crystal; space group; case; method; remark; result
TiPt; P21/m; -; DFT-r2SCAN; the magnetic order is undecided; magnetic moment 0.0 μ_B/atom
triclinic TiSiOF6; P1; -; r²SCAN+rVV10; -; "calculated density 3.00 g cm⁻³; energy relative to the most stable decomposition products 15 meV/atom; cohesive energy (E_coh) 5.47 eV atom⁻¹"
monoclinic InCoBaO4; P21; -; r²SCAN+U; -; "maximum local moment m_max 2.85 Bohr magnetons; Js 0.00 T; magnetic energy difference ΔE = E_other − EFM (lowest-energy other order) -164 meV per magnetic atom"
K2CuTiO4; P-4n2; (112) surface; r²SCAN+rVV10; -; surface energy γ 0.5 J m-2
orthorhombic NiMnY2; Pmc21; -; DFT-r2SCAN; -; altermagnetic (AM) stabilisation energy ΔE = min(E_non-AM) − min(EAM) -112.7 meV per magnetic atom
orthorhombic TiGeSi; Cmcm; -; DFT-r2SCAN; -; enthalpy of formation -0.5 eV atom⁻¹
trigonal ordered Be3As0.5P1.5 (10-10); P-3m1; -; DFT-r2SCAN; -; ionization potential (IP) 4.9 eV
Sr2Mg3HgBi4; C2/m; -; r²SCAN+rVV10; -; volume 32 Å³/atom